cubic Si (space group Fd$\bar{3}$m), Hf_Si at the perfect screw dislocation, Burgers vector 1/2⟨110⟩, line along ⟨110⟩, core structure: glide set, reconstructed with a double period, one defect per 15.4 Å of line by HSE06 on r2SCAN geometries (remark: the same calculation in r2SCAN missed its lab check) → defect–dislocation interaction energy at defect charge q = 0, with attraction counted as positive 1.72 eV
SiC (space group F-43m), V on Si's site at the C core of the Lomer edge dislocation, Burgers vector 1/2⟨110⟩, line along ⟨110⟩, glide plane (001), core structure: 5/7 ring, one defect per 12.3 Å of line by HSE06 on r2SCAN geometries (remark: the same calculation in r2SCAN missed its lab check in Si; may be much too strong, as the cell's other dislocations add to the shear; the crystal between the cell's cores is strongly sheared) → defect–dislocation binding energy at midgap E$_F$, q = 0 at the core and q = +1 in the bulk, positive for attraction 0.94 eV, defect–dislocation interaction energy at defect charge q = +1, with attraction counted as positive 0.49 eV, defect–dislocation interaction energy at defect charge q = 0, with attraction counted as positive 0.98 eV
GaAs (space group F-43m), Au on Ga's site at the As core of the Lomer edge dislocation, Burgers vector 1/2⟨110⟩, line along ⟨110⟩, glide plane (001), core structure: 5/7 ring, one defect per 16.0 Å of line by HSE06 on r2SCAN geometries (remark: the same calculation in r2SCAN missed its lab check in Si; includes the potential of a charged line, which depends on the cell; the crystal between the cell's cores is strongly sheared) → E$_{bind}$ to the dislocation, positive when bound, E$_F$ at 47% of E$_g$ from the valence band maximum, q$_{core}$ = -2 and q$_{bulk}$ = -1 1.75 eV, defect–dislocation interaction energy at defect charge q = -2, with attraction counted as positive 1.81 eV